Q: What does DFT-PBEsol give for Hf1 O6 V2 [C2]?
A: The ⟨dNN⟩ (V site, 4-fold coordination) is 1.766 angstrom.